Calculated properties

rev-vdW-DF2 gives an adlayer of AlCl on Al-terminated D023-ZrAl3(110) (1.47 nm² cell) (remark: not checked against measurements) a mean adsorption energy (per adsorbate, negative for favorable adsorption) at a surface density of 9.5 nm⁻² of -1.88 eV.